Calculations on tetrakis(dimethylamido)hafnium adsorbed on a full inhibitor layer of isopropanol (bound by iPrOH + OH* → C3H7O* + H2O; 5.0 per nm²), less one molecule per cell, on amorphous HfO<sub>2</sub> film surface with an areal OH density of 6.7/nm² (in-plane cell area 1.19 nm²) with transition-state theory on optB88-vdW//r²SCAN+rVV10 (remark: not checked against measurements; one patch of a glass that a learned potential made; with estimated vibrations) yield a log10 of the rate coefficient for molecular desorption in s⁻¹ at 150 °C of 9.2, a log10 of the rate coefficient for molecular desorption in s⁻¹ at 250 °C of 11.1 and a log10 of the rate coefficient for molecular desorption in s⁻¹ at 350 °C of 12.4.